Simulation summary

We ran HSE06 on r2SCAN geometries on an O atom (bonded to 3 Ga; 3.95 Å from the defect) at an O vacancy (charge 0; the missing O was bonded to 3 Ga; nearest metals Ga at 1.4 Å, Ga at 1.7 Å, Ga at 2.3 Å, Ga at 3.0 Å and Ga at 3.6 Å) in amorphous Ga$_{2}$O$_{3}$ (remark: such values missed their lab check; a learned potential made the glass) and found that its ¹⁷O NMR quadrupolar coupling parameter C_Q is 5.60 MHz.

We ran HSE06 on r2SCAN geometries on an O atom (bonded to 2 In and 2 Zn; 3.49 Å from the defect) at an O vacancy (charge +2; the missing O was bonded to 1 In, 1 Ga and 2 Zn; nearest metals Zn at 1.9 Å, Zn at 2.2 Å, Ga at 2.4 Å, In at 2.6 Å and Zn at 3.1 Å) in amorphous In-Ga-Zn oxide (In:Ga:Zn = 5:1:6) (remark: such values missed their lab check; a learned potential made the glass) and found that its ¹⁷O NMR quadrupolar coupling parameter C_Q is 2.23 MHz.